DFT results

According to PBEsol on r2SCAN geometries, Si substituted at the Mo position in non-crystalline Mo₂C (site average) (remark: not checked against measurements; a learned potential made the glass; sites were chosen for an easy hop of the host's atom) has a barrier to jump into a neighbouring Mo vacancy of 0.66 eV.